DFT results

Crystal & Space group & System & Functional & Remark & Result \\
\hline
WSeTe & Pmmn, no. 59 & - & r²SCAN-L & doubtful: it includes the strain energy of another functional's geometry & formation energy per atom -0.32 eV/atom \\
MoSSe & Pmmn, no. 59 & two-dimensional crystal, 4-layer & LDA & - & electron affinity (EA) 4.51 eV \\